Simulation summary

Ag2SnBiTe4 (No. 10), Sb-on-Bi substitution (Sb_Bi), 1 in every 4 substituted by HSE06 hybrid DFT => density of states N(E) averaged over approximately EF ± 0.4 eV 0.218 states/eV per atom
Sc3Ir2Cu (P4/mmm) by r2SCAN meta-GGA => density of states N(E) averaged over approximately EF ± 0.4 eV 0.441 states/eV per atom
BaCaN4 (C2), O substituting for N (site 2 of 2), 1 in 16 by DFT (PBEsol) => density of states N(E) averaged over approximately EF ± 0.4 eV 0.472 states/eV per atom
ordered ScTe0.5S0.5 (No. 194) by DFT (PBEsol) => density of states N(E) averaged over approximately EF ± 0.4 eV 0.378 states/eV per atom, G_Hill 53.79 GPa, aggregate Young's modulus Y (VRH) 134.6 GPa, c11 139.3 GPa, c12 57.27 GPa, c13 65.86 GPa
ordered BaMg2Sn1.5Ge0.5 (No. 21) by HSE06 hybrid DFT => density of states N(E) averaged over approximately EF ± 0.4 eV 0.219 states/eV per atom
SrNi2Ge (No. 194), neutral vacant Ni site (Va_Ni), 32-atom simulation cell by r2SCAN meta-GGA => density of states N(E) averaged over approximately EF ± 0.4 eV 0.572 states/eV per atom
ordered Zr0.2Ti0.8Se2 (No. 164), neutral native Se interstitial (Se_i), 45-atom simulation cell by HSE06+D3(BJ) (remark: doubtful: the average over energy may be far from the value at the Fermi level itself, and can even change the other way) => density of states N(E) averaged over approximately EF ± 0.4 eV 0.108 states/eV per atom
ZrCu5Al7 (No. 5), neutral antisite Cu on the Al sublattice (Cu_Al) (next to 6 Al and 4 Cu), 26-atom simulation cell by r2SCAN meta-GGA => density of states N(E) averaged over approximately EF ± 0.4 eV 0.256 states/eV per atom
TiNbMoGa (No. 99), neutral antisite Ti on the Nb sublattice (Ti_Nb), 32-atom simulation cell by HSEsol => density of states N(E) averaged over approximately EF ± 0.4 eV 0.363 states/eV per atom
SnGe11 (No. 25), neutral interstitial Li (Li_i), 24-atom simulation cell by DFT (PBEsol) => density of states N(E) averaged over approximately EF ± 0.4 eV 0.207 states/eV per atom
CaLaPd5P2 (No. 123) by r2SCAN+SOC => density of states N(E) averaged over approximately EF ± 0.4 eV 0.235 states/eV per atom
antiperovskite La3InN, neutral vacant N site (Va_N), 40-atom simulation cell by r2SCAN meta-GGA => density of states N(E) averaged over approximately EF ± 0.4 eV 0.591 states/eV per atom